## Ca2ZrTiGe2O10 (P-1)
r2SCAN results
vibrational free energy F_vib at T = 50 K: 69 meV atom⁻¹
vibrational free energy F_vib at T = 100 K: 68 meV atom⁻¹
vibrational free energy F_vib at T = 200 K: 59 meV atom⁻¹
vibrational free energy F_vib at T = 298 K: 43 meV atom⁻¹
vibrational free energy F_vib at T = 600 K: -41 meV atom⁻¹
vibrational free energy F_vib at T = 1000 K: -208 meV atom⁻¹